Within WC, the (100) surface plane of Rh$_2$InSn [I4/mmm] (film thickness 6.5 Å) is found to have a specific surface energy of 1.20 J m⁻².
Within DFT (r2SCAN), the (001) surface plane of Co$_8$Au [I4/mmm] (film thickness 3.5 Å) is found to have a specific surface energy of 2.16 J m⁻².
Within EAM (force field), the (101) surface plane of Ta$_5$W$_4$Al [P4/mmm] (film thickness 9.6 Å) is found to have a specific surface energy of 2.36 J m⁻².
Within hybrid DFT (HSE06), the (001) surface plane of VCu$_2$ [I4/mmm] (film thickness 11.3 Å) (remark: doubtful: it includes the strain energy of another functional's geometry) is found to have a specific surface energy of 1.62 J m⁻².
The (010) surface plane of Pb$_4$SnS$_2$Se$_3$ [Cm] (film thickness 6.4 Å) was studied in DFT-PBEsol, where its specific surface energy equals 0.50 J m⁻².
The (010) surface of AuAg4Al [Cmmm] (6.3 Å film) was studied in MACE-MPA-0 (machine-learned potential), where its specific surface energy equals 0.87 J m⁻².
The (11$\bar{2}$0) surface plane of Cr$_2$WMoN$_4$ [P$\bar{6}$m2] (film thickness 5.6 Å) was studied in hybrid DFT (HSE06) (remark: doubtful: it includes the strain energy of another functional's geometry), where its specific surface energy equals 1.86 J m⁻².
Within hybrid DFT (HSE06), the (010) surface plane of Hf$_2$NbWC$_4$ [C2/m] (film thickness 7.9 Å) (remark: doubtful: it includes the strain energy of another functional's geometry) is found to have a specific surface energy of 3.31 J m⁻².
Within DFT-PBEsol, the (001) surface plane of NbPt$_2$Pd$_6$ [C2/m] (film thickness 17.7 Å) is found to have a specific surface energy of 1.81 J m⁻².
The (110) surface plane of CaY$_2$Ru [P4/mmm] (film thickness 12.0 Å) was studied in OFR2 (remark: doubtful: it includes the strain energy of another functional's geometry), where its specific surface energy equals 0.99 J m⁻².
The (11-20) surface of ScMoC2 [P63/mmc] (6.2 Å film) was studied in DFT (r2SCAN), where its specific surface energy equals 2.72 J m⁻².
The (100) surface plane of Pt$_8$PdCu$_2$ [C2/m] (film thickness 13.4 Å) was studied in EAM (force field), where its specific surface energy equals 2.38 J m⁻².
Within DFT (r2SCAN), the (11$\bar{2}$0) surface plane of ZnAl$_4$As$_4$Se [R3m] (film thickness 8.0 Å) is found to have a specific surface energy of 0.76 J m⁻².
The (0001) surface plane of Pd$_3$Zn$_2$Al$_2$ [R$\bar{3}$m] (film thickness 13.6 Å) was studied in optB86b-vdW (remark: doubtful: it includes the strain energy of another functional's geometry), where its specific surface energy equals 1.35 J m⁻².
The (110) surface plane of AgCu$_2$Al [P4mm] (film thickness 4.3 Å) was studied in SevenNet-0 (machine-learned potential) (remark: doubtful: the cells may differ in a second way, such as a distortion that only some of them made, so their differences needn't come from the stated change), where its specific surface energy equals 0.94 J m⁻².
The (110) surface plane of lithium aluminum selenide [I$\bar{4}$2d] (film thickness 10.3 Å) was studied in DFT-PBEsol, where its specific surface energy equals 0.54 J m⁻².